Within DFT-PBE, Bi$_2$ScAlO$_6$ (P4/mmm, tetragonal) (under 16 GPa pressure) is found to have a volume per atom of 11.3 Å³/atom.